Simulation summary

compound	space group	case	functional	B_0 [GPa]
ZrWV2C4	C2/m	-	PET-OMat-S (machine-learned potential)	249
Zn3SeTe2	Cc	-	Stillinger-Weber (force field)	69
In8Sb2AsP3	Pm	-	r2SCAN	58
Y4P3Bi	Pm-3m	-	MACE-MPA-0 (machine-learned potential)	75
Co2Ru2NiAg	Amm2	-	SevenNet-0 (machine-learned potential)	190
O1-nickel dioxide	P-3m1	-	r2SCAN+D3(BJ)	82
Ga4AlPN6	R3	-	PBEsol	172
Ta2SiSeTe	P3m1	-	r2SCAN+D3(BJ)	57
MgNi2Ga	Fm-3m	on the lattice of MgPd2Ga	PBEsol	58
Ti2Ni3Rh3	R-3m	-	PET-OMat-S (machine-learned potential)	212
Ba2FeCoO6	Fm-3m	-	PBEsol	148
Ti2Te	P63/mmc	-	PET-OMat-S (machine-learned potential)	87